Simulation summary

rhombohedral Cs₂FH(112̄0) (space group R3̄m) (film thickness 4.3 Å) was studied in HSE06@PBE, where its IP equals 3.83 eV.